DFT results

Within HSE06, tetragonal Cs2Rb6K6Si4Te3F24 (space group I-4m2) is found to have a calculated band-gap energy of 3.07 eV. CuAlSn2P4 (space group Pmn21) was studied in r2SCAN+rVV10, where its calculated band-gap energy equals 0.60 eV. Within r2SCAN, cubic NbAl12 (space group Im-3) is found to have a calculated band-gap energy of 0.00 eV. SnS (space group R3) was studied in r2SCAN+rVV10, where its calculated band-gap energy equals 1.08 eV. Experimentally, SnS (Pnma) has a band gap of 1.06 eV (single crystal, 300 K, indirect, XPS and IPES).